Simulation summary

[r2SCAN+U] K2CoPt2O6 (C2/m): net magnetic moment = 0.3 μB per atom